r²SCAN run on cubic Pt in Fm3̄m, substitutional Cr solute on the Pt site at a coherent (111) twin boundary finished: magnetic moment of Cr (on the site nearest the fault plane) = 3.00 μB, magnetic moment of Cr (far from the fault) = 2.94 μB
RPBE on r2SCAN geometries run on trigonal N1 Nb2 in P3̄1m, chromium on the niobium site finished: magnetic moment of Cr = 1.90 μB
RPBE on r2SCAN geometries run on trigonal C1 W2 in P3̄1m, vacancy-assisted chromium migration, W-site substitutional–vacancy pair, vacancy also on the W site finished: magnetic moment of Cr (at the transition state) = 0 μB
PBEsol on r2SCAN geometries run on hexagonal Si3 Ti5 in P6₃/mcm, chromium on the silicon site finished: magnetic moment of Cr = 0 μB